[hybrid DFT (HSE06)] GaN, Pt_Ga, charge 0, spin 3/2, about C3v symmetry, nucleus: Ga with 4 N at 1.94 to 1.96 Å, 5.21 Å from the atom with the most spin: e²qQ/h for ⁶⁹Ga = 3.43 MHz, nuclear quadrupole coupling asymmetry η = 0.00, spin density integrated over the atom's Voronoi cell = 0.001 electrons, site-projected net spin of p character (PAW sphere) = 0.001 electrons